hydroxylated cubic bixbyite In₂O₃(111) (3.4 bridging OH/nm²), O atom (in C2H6InO3; bonded to H and O; donating an H bond to O) of the adsorbed product of the step O-InMe2* + O3 → O-InMe(CH2-OOOH)* (earlier: InMe3 binds at O-H and loses Me as CH4), surface coverage 0.56 nm⁻²; r2SCAN+rVV10 (remark: the product may have lower forms); bond length O-H 1.03 Å; bond length O-O 1.44 Å; hydrogen-bond length from H to its acceptor (donated to O) 1.51 Å; height above the adsorbate-free surface's top heavy atom 0.6 Å